Simulation summary

ZnMnTe2 (P312) | SevenNet-l3i5 (machine-learned potential) (remark: not the ground state) | V/N 24 Å3/atom
Li2TaNbO6 (R3) | PBE | V/N 11 Å3/atom
PtPd2 (I4/mmm) | r2SCAN | V/N 15 Å3/atom
CuInF4 (Cmmm) | SevenNet-l3i5 (machine-learned potential) | V/N 15 Å3/atom